r²SCAN gives Ag$_{2}$V$_{2}$O$_{7}$ (C2/m) a volume per atom of 15 Å3/atom.